DFT results

Within r2SCAN with semicore states, an In atom (bonded to 5 O at 2.12 to 2.18 Å) in amorphous mixed oxide of indium, gallium and zinc in the atomic proportions 1:4:1 (defect-free, quenched sample 5) (remark: such values missed their lab check, which had only other elements; a learned potential made the glass) is found to have a nuclear quadrupole interaction constant C_Q(¹¹⁵In) of -210 MHz.
An In atom (bonded to 5 O; 3.62 Å from the defect) at an O vacancy (charge +2; the missing O was bonded to 2 In and 2 Ga; nearest metals Ga at 2.3 Å, Ga at 2.3 Å, In at 2.4 Å, In at 2.4 Å and In at 3.6 Å) in amorphous InGaO_x (In/Ga = 2/1) was studied in LAK on r2SCAN geometries (remark: such values missed their lab check, which had only other elements; a learned potential made the glass), where its nuclear quadrupole interaction constant C_Q(¹¹⁵In) equals 131 MHz.
Within r²SCAN, an In atom (bonded to 6 O; 3.59 Å from the defect) at an O vacancy holding one H (charge -1; as H on metal; the missing O was bonded to 3 In and 1 Ga; nearest metals In at 2.1 Å, In at 2.2 Å, Ga at 2.5 Å, In at 2.7 Å and In at 3.6 Å) in amorphous InGaO_x (In/Ga = 3/1) (remark: such values missed their lab check, which had only other elements; a learned potential made the glass; it may ionize in a larger cell; metals trap two of the electrons, and in HSE06 such forms are almost never as stable as charge +1) is found to have a nuclear quadrupole interaction constant C_Q(¹¹⁵In) of 185 MHz and a quadrupole asymmetry parameter η of 0.84.
Within HSE06 on r2SCAN geometries, an In atom (bonded to 5 O; 3.78 Å from the defect) at an O vacancy holding one H (charge -1; as H on metal; the missing O was bonded to 4 Zn; nearest metals Zn at 1.8 Å, Zn at 1.9 Å, Zn at 2.1 Å, Zn at 2.1 Å and Ga at 3.5 Å) in amorphous mixed oxide of indium, gallium and zinc in the atomic proportions 5:1:6 (remark: such values missed their lab check, which had only other elements; a learned potential made the glass; it may ionize in a larger cell; metals trap two of the electrons, and in HSE06 such forms are almost never as stable as charge +1) is found to have a nuclear quadrupole interaction constant C_Q(¹¹⁵In) of -249 MHz.
Within r²SCAN, an In atom (bonded to 6 O; 3.91 Å from the defect) at an O vacancy with one H 3.3 Å away (charge -1; as H on metal; the missing O was bonded to 3 In and 1 Zn; the metals nearest to the vacant site are In at 1.8 Å, In at 1.9 Å, In at 2.0 Å, In at 3.4 Å and In at 3.5 Å) in amorphous InZnO_x (In/Zn = 2/1) (remark: such values missed their lab check, which had only other elements; a learned potential made the glass; metals trap two of the electrons, and in HSE06 such forms are almost never as stable as charge +1) is found to have a nuclear quadrupole interaction constant C_Q(¹¹⁵In) of -164 MHz and a quadrupole asymmetry parameter η of 0.68.
Within LAK on r2SCAN geometries, an In atom (bonded to 5 O; 3.41 Å from the defect) at interstitial H (charge +1; as a hydroxyl; nearest metals In at 2.6 Å, In at 2.6 Å, In at 2.6 Å, In at 2.7 Å and In at 2.8 Å) in In2O3 in the amorphous state (remark: such values missed their lab check, which had only other elements; a learned potential made the glass) is found to have a nuclear quadrupole interaction constant C_Q(¹¹⁵In) of 91 MHz.
Within HSE06 on r2SCAN geometries, an In atom (bonded to 5 O; 2.52 Å from the defect) at interstitial H (charge +1; as a hydroxyl; nearest metals In at 2.5 Å, In at 2.6 Å, In at 2.8 Å, In at 2.9 Å and Ga at 3.1 Å) in amorphous mixed oxide of indium, gallium and zinc in the atomic proportions 2:3:1 (remark: such values missed their lab check, which had only other elements; a learned potential made the glass) is found to have a nuclear quadrupole interaction constant C_Q(¹¹⁵In) of 263 MHz.
Within LAK on r2SCAN geometries, an In atom (bonded to 6 O; 3.59 Å from the defect) at interstitial H (charge -1; as H on metal; nearest metals In at 1.8 Å, In at 2.1 Å, Zn at 3.0 Å, In at 3.1 Å and In at 3.4 Å) in amorphous mixed oxide of indium, gallium and zinc in the atomic proportions 4:1:1 (remark: such values missed their lab check, which had only other elements; a learned potential made the glass; usually not the lowest form at this charge) is found to have a nuclear quadrupole interaction constant C_Q(¹¹⁵In) of -198 MHz.
Within r²SCAN, an In atom (bonded to 6 O; 3.89 Å from the defect) at interstitial H (charge -1; as H on metal; nearest metals In at 1.8 Å, In at 2.3 Å, In at 2.5 Å, In at 3.1 Å and In at 3.1 Å) in amorphous InZnO_x (In/Zn = 5/1) (remark: such values missed their lab check, which had only other elements; a learned potential made the glass; usually not the lowest form at this charge; includes a lasting rearrangement of the glass) is found to have a nuclear quadrupole interaction constant C_Q(¹¹⁵In) of -227 MHz and a quadrupole asymmetry parameter η of 0.83.
An In atom (bonded to 5 O and 1 H; to 5 O without the defect; 2.20 Å from the defect) at interstitial H (charge -1; as H on metal; nearest metals In at 1.9 Å, In at 2.2 Å, Ga at 2.9 Å, Zn at 2.9 Å and In at 3.1 Å) in amorphous mixed oxide of indium, gallium and zinc in the atomic proportions 10:1:1 was studied in LAK on r2SCAN geometries (remark: such values missed their lab check, which had only other elements; a learned potential made the glass; usually not the lowest form at this charge), where its nuclear quadrupole interaction constant C_Q(¹¹⁵In) equals -185 MHz.
An In atom (with a share of the trapped electrons; neighbours O at 2.07, 2.12 and 2.13 Å; nearest metal In at 2.86 Å; 1.89 Å from the defect) at an O vacancy (charge 0; the missing O was bonded to 2 In and 2 Zn; nearest metals In at 1.9 Å, In at 1.9 Å, Zn at 2.2 Å, Zn at 2.3 Å and Ga at 3.4 Å) in amorphous InGaZnO4 (cooled at 3 K/ps) was studied in LAK on r2SCAN geometries (remark: such values missed their lab check, which had only other elements; a learned potential made the glass), where its nuclear quadrupole interaction constant C_Q(¹¹⁵In) equals 236 MHz and its quadrupole asymmetry parameter η equals 0.85.
Within HSE06 on r2SCAN geometries, an In atom (bonded to 6 O; to 7 O without the defect; 2.45 Å from the defect) at an O vacancy (charge +2; the missing O was bonded to 2 In and 2 Zn; nearest metals Zn at 2.4 Å, In at 2.5 Å, Zn at 2.7 Å, In at 2.8 Å and Zn at 2.9 Å) in amorphous InZnO_x (In/Zn = 1/1) (remark: such values missed their lab check, which had only other elements; a learned potential made the glass) is found to have a nuclear quadrupole interaction constant C_Q(¹¹⁵In) of -177 MHz.
Within LAK on r2SCAN geometries, an In atom (bonded to 5 O and 1 H; to 5 O without the defect; 1.89 Å from the defect) at interstitial H (charge -1; as H on metal; nearest metals In at 1.9 Å, In at 1.9 Å, Zn at 2.3 Å, In at 2.7 Å and Ga at 3.3 Å) in amorphous In-Ga-Zn oxide (In:Ga:Zn = 3:2:1) (remark: such values missed their lab check, which had only other elements; a learned potential made the glass; usually not the lowest form at this charge) is found to have a nuclear quadrupole interaction constant C_Q(¹¹⁵In) of -164 MHz.
An In atom (with a share of the trapped electrons; neighbours O at 2.05, 2.15, 2.39 and 2.60 Å; nearest metal Zn at 2.55 Å; 3.89 Å from the defect) at an O vacancy holding one H (charge -1; as H on metal; the missing O was bonded to 3 In and 1 Zn; nearest metals In at 2.0 Å, Zn at 2.4 Å, In at 2.4 Å, In at 2.5 Å and Zn at 2.9 Å) in amorphous mixed oxide of indium, gallium and zinc in the atomic proportions 2:1:3 was studied in HSE06 on r2SCAN geometries (remark: such values missed their lab check, which had only other elements; a learned potential made the glass; metals trap two of the electrons, and in HSE06 such forms are almost never as stable as charge +1; includes a lasting rearrangement of the glass; the sign means little, as η is near 1), where its nuclear quadrupole interaction constant C_Q(¹¹⁵In) equals -447 MHz and its quadrupole asymmetry parameter η equals 0.94.
An In atom (bonded to 6 O at 2.12 to 2.40 Å) in amorphous InGaO_x (In/Ga = 1/5) (defect-free, quenched sample 7) was studied in r2SCAN with semicore states (remark: such values missed their lab check, which had only other elements; a learned potential made the glass), where its nuclear quadrupole interaction constant C_Q(¹¹⁵In) equals 143 MHz.
An In atom (bonded to 5 O; 3.56 Å from the defect) at interstitial H (charge +1; as a hydroxyl; nearest metals In at 2.6 Å, In at 2.6 Å, In at 3.0 Å, In at 3.4 Å and In at 3.4 Å) in amorphous InGaO_x (In/Ga = 1/1) was studied in r²SCAN (remark: such values missed their lab check, which had only other elements; a learned potential made the glass), where its nuclear quadrupole interaction constant C_Q(¹¹⁵In) equals 190 MHz and its quadrupole asymmetry parameter η equals 0.80.
An In atom (bonded to 6 O; to 5 O without the defect; 3.39 Å from the defect) at interstitial H (charge -1; as H on metal; nearest metals Zn at 1.8 Å, In at 2.0 Å, In at 2.1 Å, Zn at 2.9 Å and Zn at 2.9 Å) in amorphous InZnO_x (In/Zn = 1/2) was studied in HSE06 on r2SCAN geometries (remark: such values missed their lab check, which had only other elements; a learned potential made the glass; usually not the lowest form at this charge; includes a lasting rearrangement of the glass), where its nuclear quadrupole interaction constant C_Q(¹¹⁵In) equals -143 MHz.
An In atom (with a share of the trapped electrons; neighbours O at 2.14, 2.24, 2.25 and 2.50 Å; nearest metal Zn at 2.92 Å; 3.23 Å from the defect) at interstitial H (charge -1; as a hydroxyl; nearest metals Zn at 2.4 Å, Zn at 2.5 Å, Zn at 2.5 Å, Ga at 2.5 Å and Zn at 2.9 Å) in amorphous In-Ga-Zn oxide (In:Ga:Zn = 1:1:2) was studied in r²SCAN (remark: such values missed their lab check, which had only other elements; a learned potential made the glass; it may ionize in a larger cell; metals trap two of the electrons, and in HSE06 such forms are almost never as stable as charge +1), where its nuclear quadrupole interaction constant C_Q(¹¹⁵In) equals -275 MHz and its quadrupole asymmetry parameter η equals 0.30.
An In atom (bonded to 6 O at 2.10 to 2.36 Å) in amorphous InZnO_x (In/Zn = 1/3) (defect-free, quenched sample 7) was studied in r2SCAN with semicore states (remark: such values missed their lab check, which had only other elements; a learned potential made the glass), where its nuclear quadrupole interaction constant C_Q(¹¹⁵In) equals -188 MHz.
An In atom (bonded to 5 O and 1 H; to 6 O without the defect; 1.89 Å from the defect) at interstitial H (charge -1; as H on metal; nearest metals Zn at 1.7 Å, In at 1.9 Å, Zn at 2.6 Å, In at 3.2 Å and In at 3.3 Å) in amorphous mixed oxide of indium, gallium and zinc in the atomic proportions 5:1:3 was studied in LAK on r2SCAN geometries (remark: such values missed their lab check, which had only other elements; a learned potential made the glass; usually not the lowest form at this charge; includes a lasting rearrangement of the glass), where its nuclear quadrupole interaction constant C_Q(¹¹⁵In) equals 178 MHz.
Within r²SCAN, an In atom (bonded to 5 O; to 6 O without the defect; 2.62 Å from the defect) at an O vacancy with one H 2.4 Å away (charge -1; as H on metal; the missing O was bonded to 2 In, 1 Ga and 1 Zn; the metals nearest to the vacant site are In at 1.7 Å, Ga at 1.9 Å, Zn at 2.3 Å, In at 2.6 Å and Zn at 3.4 Å) in amorphous In-Ga-Zn oxide (In:Ga:Zn = 1:3:6) (remark: such values missed their lab check, which had only other elements; a learned potential made the glass; it may ionize in a larger cell; metals trap two of the electrons, and in HSE06 such forms are almost never as stable as charge +1) is found to have a nuclear quadrupole interaction constant C_Q(¹¹⁵In) of -280 MHz and a quadrupole asymmetry parameter η of 0.89.
An In atom (bonded to 5 O at 2.10 to 2.21 Å) in amorphous In-Ga oxide (In:Ga = 1:2) (defect-free, quenched sample 8) was studied in r2SCAN with semicore states (remark: such values missed their lab check, which had only other elements; a learned potential made the glass), where its nuclear quadrupole interaction constant C_Q(¹¹⁵In) equals -217 MHz.
Within r2SCAN with semicore states, an In atom (bonded to 6 O at 2.08 to 2.65 Å) in amorphous In-Ga-Zn oxide (In:Ga:Zn = 3:1:1) (defect-free, quenched sample 6) (remark: such values missed their lab check, which had only other elements; a learned potential made the glass) is found to have a nuclear quadrupole interaction constant C_Q(¹¹⁵In) of -276 MHz.
Within LAK on r2SCAN geometries, an In atom (bonded to 5 O; 3.37 Å from the defect) at an O vacancy (charge 0; the missing O was bonded to 1 In and 2 Zn; nearest metals Zn at 1.8 Å, In at 1.8 Å, Zn at 1.8 Å, In at 3.4 Å and In at 3.4 Å) in amorphous mixed oxide of indium, gallium and zinc in the atomic proportions 1:3:2 (remark: such values missed their lab check, which had only other elements; a learned potential made the glass) is found to have a nuclear quadrupole interaction constant C_Q(¹¹⁵In) of -219 MHz.